{"compound": "SrNiIrSi2", "space_group": "I-4m2", "method": "DFT (r2SCAN)", "hydrostatic bulk modulus [GPa]": 79.8}
{"compound": "NaNbO3", "space_group": "Pna21", "method": "DFT (r2SCAN)", "hydrostatic bulk modulus [GPa]": 105, "lab value": "NaNbO3 (Pbcm): bulk modulus = 157.5 GPa (298 K)"}
{"compound": "Ag5AsSe4", "space_group": "P1", "method": "r2SCAN+rVV10", "hydrostatic bulk modulus [GPa]": 30.8}
{"compound": "Ti3Te5", "space_group": "P-1", "method": "r2SCAN+rVV10", "hydrostatic bulk modulus [GPa]": 46.3}
{"compound": "BaSrAg2In2", "space_group": "P-3m1", "method": "DFT (r2SCAN)", "hydrostatic bulk modulus [GPa]": 30.2}
{"compound": "TeSO5", "space_group": "P-1", "method": "r2SCAN+rVV10", "hydrostatic bulk modulus [GPa]": 42.0}
{"compound": "BaSrMgF6", "space_group": "P-31c", "method": "DFT (r2SCAN)", "hydrostatic bulk modulus [GPa]": 47.2}
{"compound": "Ag3CuPd3O8", "space_group": "C2/m", "method": "DFT (r2SCAN)", "hydrostatic bulk modulus [GPa]": 109}